1. NiCu2 (Immm, orthorhombic), (0 1 0) slab, 14.1 Å film: vdW-DF-cx (remark: doubtful: it includes the strain energy of another functional's geometry) surface formation energy 2.57 J/m²
2. CdZnO2 (Pmn21), (100) surface, 5.1 Å film: PBEsol+D3(BJ) surface formation energy 1.44 J/m²
3. CoNiCu (P3m1, trigonal), (11-20) slab, 3.8 Å film: SevenNet-0 (machine-learned potential) surface formation energy 2.04 J/m²
4. GaAlO3 (R3c), (11-20) surface, 9.8 Å film: DFT-PBE (remark: doubtful: it includes the strain energy of another functional's geometry) surface formation energy 1.57 J/m²
5. Cd5MgS5Se (P31m, trigonal), (10-10) slab, 6.2 Å film: DFT (r2SCAN) surface formation energy 0.46 J/m²
6. vacancy-ordered double perovskite rubidium hexabromostannate (Fm-3m, cubic), (1 1 1) slab, 18.4 Å film: PET-OMat-S (machine-learned potential) surface formation energy 0.03 J/m²
7. Sn2SSe (R-3m, rhombohedral), (11-20) slab, 8.3 Å film: optB86b-vdW (remark: doubtful: it includes the strain energy of another functional's geometry) surface formation energy 0.36 J/m²
8. MoSn2 (P6222), (0001) surface, 7.4 Å film: DFT-PBE (remark: doubtful: it includes the strain energy of another functional's geometry) surface formation energy 0.97 J/m²
9. cubic germanium telluride, (1 0 0) slab, 6.0 Å film: DFT (LDA) (remark: doubtful: it includes the strain energy of another functional's geometry) surface formation energy 0.26 J/m²
10. TiSnO4 (Pmn21, orthorhombic), (1 0 0) slab, 6.2 Å film: MACE-MPA-0 (machine-learned potential) surface formation energy 1.19 J/m²
11. anti-CdI2-type dititanium oxide, (10-10) slab, 12.9 Å film: PBEsol+U (remark: doubtful: it includes the strain energy of another functional's geometry) surface formation energy 2.88 J/m²
12. B2 IrAl, (1 1 0) slab, 12.7 Å film: PET-MAD-S 1.6 (machine-learned potential) surface formation energy 2.20 J/m²